Simulation summary

| Formula | Symmetry | Case | Method | Remark | Result |
|---|---|---|---|---|---|
| HfMnZn | Ama2 | - | PBEsol | doubtful | cell volume per atom 14.4 Å3/atom |
| SnSi2 | I-4m2 | under biaxial strain of -1.5% in the (001) plane | PBEsol | - | elastic strain energy 4.256 meV per atom; half-trace of the in-plane stress tensor (compression negative) -1.889 GPa |
| InOCl | - | sheet | SevenNet-l3i5 (machine-learned potential) | - | wavenumber of the lowest-lying optical phonon at the Brillouin zone centre (negative if imaginary) 68.70 cm-1 |
| Ti3Co3Ge2Si | P-62m | - | PBEsol | - | DOS at the Fermi level 0.924 states/eV per atom; spin polarisation near the Fermi level -3.72 %; highest spin moment of any atom 0.090 Bohr magnetons |
| SrSnTi2O6 | P4/mmm | - | PBEsol | - | E_form -2.77 eV per atom |
| GaAlBN3 | P3m1 | - | MACE-MPA-0 (machine-learned potential) | without LO-TO splitting | highest optical phonon frequency at Γ 1097 cm-1 |
| AlGaAs2 | Cm | - | PBEsol | - | average of the 4 shortest interatomic distances from the Al site 2.458 Å |
| CuGaO2 | Cmc2_1 | under biaxial strain of +1.5% in the (001) plane | r2SCAN+rVV10 | - | near-Fermi-level density of states (DOS, window half-width ≈ 0.2 eV) 0.333 states/eV per atom |